Simulation summary

compound  case  theory  remark  Fermi level position above the ZnO VBM where the stable charge state changes between +2 and +1 [eV]  trap level (+2/+1) below EC of ZnO [eV]  thermodynamic charge-state transition energy (+2/+1) measured from the valence band top of amorphous Al2O3 [eV]  E_CBM(a-Al2O3) − ε(+2/+1) [eV]  Fermi level position above the ZnO VBM where the stable charge state changes between +2 and 0 [eV]  trap level (+2/0) below EC of ZnO [eV]
an O vacancy near the interface of amorphous Al2O3 on ZnO(11-20)  4.2 Å into the amorphous Al2O3 from interface 1, at a site bonded to 3 Al  HSE06 hybrid DFT  one site in one model; one charge is only metastable; a lower structure may be missing; this method missed its lab check  5.18  -2.66  5.18  0.25  4.35  -1.83